[transition-state theory on rev-vdW-DF2//r2SCAN+rVV10 (no better than guessing on published processes)] Si(100)-(2×1), with one H on each dimer atom versus amorphous SiO2 with 4.1 OH per nm², initial uptake of TiBr4 with no inhibitor, precursor at 10 Pa (remark: this method missed its lab check on sticking probabilities; first steps on ideal surfaces, not a film's selectivity; one patch of a glass that a learned potential made; the limits are for a further step that takes 1 s or no time; the reference surface relaxed to a lower form; the slab has a lower form; this approach missed its lab check on selectivity; uptake on SiO2 is rough): lower-bound log10 uptake selectivity (rate on H-terminated Si over rate on SiO₂) at 250 °C = -12.8, lower-bound log10 uptake selectivity (rate on H-terminated Si over rate on SiO₂) at 400 °C = -9.9, lower-bound log10 uptake selectivity (rate on H-terminated Si over rate on SiO₂) at 550 °C = -8.0, upper limit of the log10 uptake rate ratio, H-terminated Si vs. SiO₂, at 250 °C = -7.6, upper limit of the log10 uptake rate ratio, H-terminated Si vs. SiO₂, at 400 °C = -5.8, upper limit of the log10 uptake rate ratio, H-terminated Si vs. SiO₂, at 550 °C = -4.7